Calculated properties

TiN (P-6m2) (on the lattice of MoN) was studied in DFT-LDA, where its minimum optical phonon frequency ω_min at the Γ point (imaginary modes negative) equals 436.1 cm^-1. Within rev-vdW-DF2, Ni3Si (Pm-3m) is found to have a minimum optical phonon frequency ω_min at the Γ point (imaginary modes negative) of 197.6 cm^-1. GaAlPN (P3m1, trigonal) was studied in DFT (PBEsol), where its minimum optical phonon frequency ω_min at the Γ point (imaginary modes negative) equals 110.4 cm^-1. Within r2SCAN meta-GGA, In₃AlAs₂Sb₂ (P3m1, trigonal) is found to have a minimum optical phonon frequency ω_min at the Γ point (imaginary modes negative) of 28.75 cm^-1. Within DFT (PBEsol), PdNi₂Ge₄ (R3̄m, rhombohedral) (+1.5% biaxial strain in the (0001) plane) is found to have a minimum optical phonon frequency ω_min at the Γ point (imaginary modes negative) of 72.90 cm^-1. Within PET-OMat-S (machine-learned potential), Ba4SSe3 (P4/mmm) is found to have a minimum optical phonon frequency ω_min at the Γ point (imaginary modes negative) of 39.40 cm^-1. Within r2SCAN+D3(BJ), aluminum monotelluride (R3̄m, rhombohedral) (started as C2/m) is found to have a minimum optical phonon frequency ω_min at the Γ point (imaginary modes negative) of 51.91 cm^-1, a κ_l,avg (300 K) of 12.00 W/m·K, a phonon thermal conductivity perpendicular to the c-axis at room temperature of 17.24 W/m·K and an isotopically pure lattice thermal conductivity κ_pure at room temperature, averaged over x, y and z of 12.92 W/m·K. La₃SnO (Pm3̄m, cubic) (+0.8% biaxial strain in the (001) plane) was studied in DFT-LDA, where its minimum optical phonon frequency ω_min at the Γ point (imaginary modes negative) equals 92.27 cm^-1. RuLiZn₂ (P4/mmm, tetragonal) was studied in r2SCAN meta-GGA, where its minimum optical phonon frequency ω_min at the Γ point (imaginary modes negative) equals 116.8 cm^-1, its phonon-limited in-plane resistivity ρ_ab at room temperature equals 5.955 μΩ·cm, its phonon resistivity ρ_ph parallel to c at room temperature equals 10.92 μΩ·cm, its electron-phonon coupling parameter equals 0.197 and its electronic mean free path ℓ at room temperature equals 16.56 nm. wurtzite zinc oxide (P6₃mc, hexagonal) was studied in optB88-vdW, where its minimum optical phonon frequency ω_min at the Γ point (imaginary modes negative) equals 92.54 cm^-1. Within r2SCAN meta-GGA, CuSi₂P₃ (Imm2, orthorhombic) (-1% biaxial strain in the (100) plane) is found to have a minimum optical phonon frequency ω_min at the Γ point (imaginary modes negative) of 94.20 cm^-1, a κ_l,avg (300 K) of 33.34 W/m·K and an isotopically pure lattice thermal conductivity κ_pure at room temperature, averaged over x, y and z of 33.93 W/m·K. V₄AgAlC₂ (P6̄m2, hexagonal) was studied in PET-OMat-S (machine-learned potential), where its minimum optical phonon frequency ω_min at the Γ point (imaginary modes negative) equals 71.69 cm^-1. AuZn₄ (I4/mmm, tetragonal) was studied in MACE-MPA-0 (machine-learned potential), where its minimum optical phonon frequency ω_min at the Γ point (imaginary modes negative) equals 58.36 cm^-1. NaHClBr (Cm, monoclinic) was studied in r2SCAN+D3(BJ), where its minimum optical phonon frequency ω_min at the Γ point (imaginary modes negative) equals 76.34 cm^-1, its ε_∞ (isotropic average) equals 2.493 and its polarization-averaged long-wavelength refractive index equals 1.579. PbSn₅Se₆ (C2/m, monoclinic) was studied in PET-OMat-S (machine-learned potential), where its minimum optical phonon frequency ω_min at the Γ point (imaginary modes negative) equals -37.09 cm^-1. Ag₄Mg₂InGa (P4/mmm, tetragonal) was studied in r2SCAN meta-GGA, where its minimum optical phonon frequency ω_min at the Γ point (imaginary modes negative) equals 32.29 cm^-1.